DFT results

Formula; Case; Method; Remark; Result
Cl substituting for Si at the metastable form of the coincidence interface of C54 TiSi2(001) with N-terminated TiN(111); 1 solute per 1.38 nm², 7:19 surface-cell coincidence, twist 4.2°, TiN strain -3.1% and -3.6%, axes set so that a < b < c; r²SCAN; "not checked against measurements; an idealized interface, with no sites tried inside the TiN; the clean interface may be only metastable"; energy change on moving the solute from a substitutional site in bulk TiSi₂ to the most stable segregation site -1.39 eV
Si-site W at the coherently matched interface of TiSi₂(001) (C54 structure) with SiO₂(0001) (α-quartz, O termination); substituting for Si 1.6 Å from the interface plane, 1 solute per 0.59 nm², 1:1 surface-cell match, 0.1° rotation, SiO₂ strained -2.9% and -3.4%, a < b < c setting; r²SCAN; "not checked against measurements; an idealized interface, with no sites tried inside the SiO2; may not be fully relaxed"; energy of the segregated solute minus that of the solute on a substitutional site in bulk TiSi₂ -0.91 eV
Sn_Si at the (113) twin boundary in C54 TiSi₂; on the Si site 1.6 Å from the boundary plane, 1 solute atom per 0.72 nm², a < b < c setting; r²SCAN; not checked against measurements; energy of the segregated solute minus that of the solute on a substitutional site in bulk TiSi₂ 0.02 eV